Computed values

RPBE predicts that Cu(111) with a lattice strain of −1% (165 °C, 10000 Pa) has a lowest exchange energy with the second layer of 0.00 eV, a barrier of O + H of 1.05 eV and a barrier of OH + H of 0.92 eV.
Our DFT code (PBE) gives Os/Ru(0001) at +2% strain, 275 °C, 10000 Pa a lowest exchange energy with the second layer of -0.28 eV, a barrier of O + H of 1.61 eV, a barrier of OH + H of 0.89 eV and a log10 of the cleaning time in seconds of 2.06.
Our DFT code (PBE) predicts that Pt/Rh(111) under +1% strain at 25 °C and 10 Pa has a lowest exchange energy with the second layer of 0.29 eV, a barrier of O + H of 0.80 eV, a barrier of OH + H of 0.21 eV and a log10 of the cleaning time in seconds of 0.54.
RPBE predicts that Cu3Pt/Re(0001) at −0.2% strain, 190 °C has a lowest exchange energy with the second layer of 0.43 eV.
RPBE predicts that Cu₃Pd on Cu(111) at 120 °C and 100 Pa has a lowest exchange energy with the second layer of 0.12 eV, a barrier of O + H of 0.85 eV and a barrier of OH + H of 0.82 eV.
RPBE predicts that Os/Ni/Rh(111) at 85 °C and 10000 Pa has a lowest exchange energy with the second layer of -0.24 eV, a barrier of O + H of 1.59 eV and a barrier of OH + H of 0.92 eV.
RPBE predicts that Os(0001) at +1% strain, 25 °C, 1 Pa has a lowest exchange energy with the second layer of 0.00 eV, a barrier of O + H of 1.68 eV and a barrier of OH + H of 0.83 eV.
RPBE gives Os₃Au on Os(0001) at 225 °C and 1000 Pa a lowest exchange energy with the second layer of 2.28 eV, a barrier of O + H of 1.73 eV and a barrier of OH + H of 1.03 eV.
RPBE predicts that Pt₃Sn/Ru(0001) (ε = +1%, T = 160 °C, p = 700 Pa) has a lowest exchange energy with the second layer of 1.16 eV, a barrier of O + H of 0.53 eV and a barrier of OH + H of 0.43 eV.
VASP (RPBE) gives Pt₃Ag on Pt(111) at 350 °C and 100 Pa a lowest exchange energy with the second layer of 0.05 eV, a barrier of OH + H of 0.79 eV and a log10 of the cleaning time in seconds of -1.85.
VASP (RPBE) predicts that Ru(0001) with a surface layer of Pt₃Ge (T = 250 °C, strain = +1.5%) has a lowest exchange energy with the second layer of 0.90 eV, a M-CO stretch of atop CO of 449 cm⁻¹, a C-O stretch of atop CO of 2073 cm⁻¹, a desorption temperature of 262 K and a CO coverage of 0.00 ML.
Our DFT code (PBE) gives the +2% strained Pd₃Ru/Ru(0001) surface a lowest exchange energy with the second layer of 1.08 eV, a height of OH above the scaling line of -0.29 eV, an overpotential of oxygen reduction of 1.68 V and an overpotential of hydrogen evolution of 0.24 V.
VASP (RPBE) predicts that Pt₃Ga on Ru(0001) at 170 °C and 10000 Pa has a lowest exchange energy with the second layer of 1.05 eV, a barrier of O + H of 0.95 eV, a barrier of OH + H of 0.74 eV and a log10 of the cleaning time in seconds of -1.21.
Our DFT code (PBE) gives rhodium on the (0001) face of ruthenium (temperature 160 °C, pressure 10 Pa) a lowest exchange energy with the second layer of 0.35 eV, a barrier of O + H of 1.18 eV, a barrier of OH + H of 0.78 eV and a log10 of the cleaning time in seconds of 0.33.
RPBE gives Pt/Ir/Ru(0001) at −0.6% strain, 125 °C, 1 Pa a lowest exchange energy with the second layer of 0.77 eV and a barrier of OH + H of 0.26 eV.
Our DFT code (PBE) gives the Pt-terminated Pt/Co bilayer supported on Ru(0001) at T = 150 °C a lowest exchange energy with the second layer of 0.48 eV, a M-CO stretch of atop CO of 443 cm⁻¹, a desorption temperature of 260 K and a CO coverage of 0.034 ML.
VASP (RPBE) predicts that Os3Re/Os(0001), 160 °C, 100 Pa has a lowest exchange energy with the second layer of -0.43 eV, a barrier of O + H of 1.62 eV, a barrier of OH + H of 1.06 eV and a log10 of the cleaning time in seconds of 9.67.
Our DFT code (PBE) gives Rh/Ir(111) under −0.3% strain at 100 °C and 100 Pa a lowest exchange energy with the second layer of -0.02 eV, a barrier of O + H of 1.04 eV, a barrier of OH + H of 0.80 eV and a log10 of the cleaning time in seconds of 0.23.
RPBE gives Pt3Ag/Re(0001) at −1.5% strain, 120 °C a lowest exchange energy with the second layer of 0.74 eV.
Our DFT code (PBE) gives Cu/Ru(0001) under −1% strain at 150 °C and 100 Pa a lowest exchange energy with the second layer of 1.28 eV, a barrier of O + H of 1.08 eV and a log10 of the cleaning time in seconds of -0.01.
Our DFT code (PBE) gives Pd on Pt(111) at +2% strain and 240 °C a lowest exchange energy with the second layer of -0.03 eV, a CO adsorption energy of -1.89 eV, a M-CO stretch of atop CO of 465 cm⁻¹ and a C-O stretch of atop CO of 2058 cm⁻¹.
VASP (RPBE) gives Cu₃Pt on Ir(111) at 25 °C and 1000 Pa a lowest exchange energy with the second layer of 0.64 eV, a barrier of O + H of 1.14 eV and a log10 of the cleaning time in seconds of 4.82.
RPBE predicts that Au₃In on Ag(111) at 250 °C and 1 Pa has a lowest exchange energy with the second layer of 0.03 eV, a barrier of O + H of 0.55 eV and a barrier of OH + H of 0.25 eV.
RPBE gives Pt₃Pd/Ir(111) (ε = −2%, T = 75 °C, p = 10000 Pa) a lowest exchange energy with the second layer of 0.59 eV, a barrier of O + H of 0.84 eV and a barrier of OH + H of 0.31 eV.